Calculations on monoclinic W$_3$Y$_2$O$_{12}$ (P2$_1$/c, #14) with HSE yield a theoretical direct gap E$_g$^dir of 5.24 eV and a bandgap calculated with spin–orbit coupling (SOC) of 5.20 eV.

Calculations on rhombohedral ordered GaGeTe$_{0.5}$Se$_{0.5}$ (R3m, #160) with HSE yield a theoretical direct gap E$_g$^dir of 0.91 eV and a bandgap calculated with spin–orbit coupling (SOC) of 0.84 eV.

With r2SCANh, we obtain for orthorhombic AlHgSbTe (Pmm2, #25) a cell volume per atom of 32.2 Å3/atom.

Calculations on orthorhombic Ga$_2$Ni$_2$CoGe (Ama2, #40) with r²SCAN yield a shear modulus μ of 91 GPa and an elastic modulus of 229 GPa.

Calculations on monoclinic Mo$_2$SnO$_8$ (C2/m, #12) with vdW-DF3-opt2 yield a net magnetization of 0.00 Bohr magnetons per atom.

Calculations on triclinic Nb$_3$NiBiPb$_3$O$_{13}$ (P1, #1) with r²SCAN yield a theoretical band gap E$_g$ of 0.74 eV.

Calculations on the (100) facet of chalcopyrite InLiTe$_2$ with r2SCAN+rVV10 (remark: perhaps lowered by a distortion) yield a surface energy γ of 0.52 J/m2.

Calculations on orthorhombic CaLi$_2$B$_3$ (Cmcm, #63) with rev-vdW-DF2 yield a crystal density of 1.87 g/cm3, an energy above the lowest-energy combination of other phases of 114 meV atom⁻¹ and an electronic DOS g(E$_F$) of 0.19 per eV per atom.

With G₀W₀@r2SCAN, we obtain for hexagonal InMg$_2$SbTe$_2$ (P6$_3$mc, #186) a p-type Fermi surface complexity factor N$_v$*K* from G0W0 of 3.6, a single-shot GW effective mass of holes in the lightest direction of 0.15 m₀, an assured hole complexity factor (G0W0) of 3.6 and an assured valence-band density of states effective mass in the G0W0 approximation of 0.53 m₀.

Calculations on RbTlCdS3 (Cc) with HSE yield a theoretical direct gap E$_g$^dir of 2.14 eV.

Calculations on hexagonal CaPo (P6$_3$/mmc, #194) with r²SCAN yield a crystal density of 5.86 g/cm3, an energy above the lowest-energy combination of other phases of 31 meV atom⁻¹ and a cohesive energy (E$_{coh}$) of 3.74 eV per atom. Experimentally, CaPo (halite type, Fm-3m) has a density of 6.04 g/cm³.

With PBEsol with the coupling to phonons, we obtain for NbAl5 (P-62c) an electronic heat capacity coefficient γ$_{el}$ of 19.38 mJ/(mol K²).

Calculations on Ca4Sc3N5 (R-3m) with r²SCAN yield a ΔH$_f$ of -1.45 eV per atom.

With r²SCAN, we obtain for tetragonal Al$_2$MgSc (P4/mmm, #123) a crystal density of 2.75 g/cm3, an energy above the lowest-energy combination of other phases of 38 meV atom⁻¹, a cohesive energy (E$_{coh}$) of 3.59 eV per atom and an electronic DOS g(E$_F$) of 0.30 per eV per atom.

Calculations on D019 SnNi$_3$ with OFR2 yield a crystal density of 9.83 g/cm3 and an electronic DOS g(E$_F$) of 0.53 per eV per atom.

Calculations on trigonal IrSiSe$_3$ (P$\bar{3}$1m, #162) (temperature: 300) with r2SCAN+rVV10 yield a largest principal value of the r2SCAN BTE lattice thermal conductivity tensor at 300 K of 30.69 W/m·K, an isotropic average of the lattice thermal conductivity tensor at 300 K without isotopic disorder (phonon Boltzmann equation, r2SCAN meta-GGA) of 21.54 W/m·K, a r2SCAN BTE 4ph share of heat-carrying phonon scattering at T = 300 K of 3.0 %, a cutoff MFP giving half of the total lattice thermal conductivity at 300 K by the BTE with the r2SCAN meta-GGA of 140.3 nm, a κ$_{lat}$ along the a axis at 300 K from the phonon Boltzmann equation in r2SCAN of 30.69 W/m·K and a b-axis κ$_l$ at T = 300 K obtained by solving the BTE with the r²SCAN functional of 30.69 W/m·K.

Calculations on orthorhombic Mg$_2$Tm$_5$S$_8$ (Immm, #71) with r²SCAN (remark: 4f moments left out) yield a net magnetization of 0.00 Bohr magnetons per atom.

With r²SCAN, we obtain for the (102) facet of tetragonal Zn$_3$Ag (P$\bar{4}$m2, #115) a surface energy γ of 0.96 J/m2.

Calculations on Tl2Ag2HgZn3As4Se12 (P1) with HSE yield a theoretical direct gap E$_g$^dir of 2.15 eV.

With AMSET without the carriers' screening of phonons (r2SCAN's bands fitted to HSE06's, with spin-orbit coupling), we obtain for orthorhombic MgSb (Pbca, #61) (temperature: 300, bands: hse06, carriers: electrons, doping: 19) a μ$_n$ at 300 K from AMSET of 142 cm²/(V s), an AMSET electron mobility along the second-best axis at 300 K of 172 cm²/(V s), a fraction of electron scattering due to polar phonons in the pure crystal at 300 K of 96 %, an electron POP scattering rate at 300 K (undoped crystal) of 34.9 per ps, a μ$_n$ from AMSET at 300 K and 10¹⁹ electrons/cm³ of 109 cm²/(V s) and an electron conductivity σ$_n$ at 300 K (10¹⁹ electrons/cm³, AMSET) of 174 S/cm.

With r²SCAN, we obtain for orthorhombic La$_2$Ca$_3$C$_{10}$ (Immm, #71) a shear modulus μ of 32 GPa and an elastic modulus of 85 GPa.

With r2SCAN+rVV10, we obtain for hexagonal AlScCO (P6$_3$mc, #186) a theoretical direct gap E$_g$^dir of 2.67 eV.

With r²SCAN, we obtain for monoclinic Fe$_3$RbTe$_3$ (P2$_1$/m, #11) a shear modulus μ of 10 GPa and an elastic modulus of 27 GPa.

Calculations on tetragonal ordered Cd$_{0.5}$Zn$_{0.5}$Se (I$\bar{4}$2d, #122) (temperature: 300) with r2SCAN+rVV10 yield a phonon thermal conductivity along the c axis at 300 K from r2SCAN Boltzmann transport calculations of 5.21 W/m·K.